## bare TiN(100), reaction [C5H7O2]* + Mo(C6H6)2 → [C5H7O2]Mo(C6H6)* + C6H6 at a full inhibitor layer of acetylacetone (enol) (bound by Hacac → C5H7O2* + ½ H2; 3.4 per nm²), less one molecule per cell,, 1.78 nm² cell
r²SCAN+rVV10 results
remark: not checked against measurements; its electronic state is in doubt; the top may be a constrained point on the way into the layer
E_a from the adsorbed state: 1.36 eV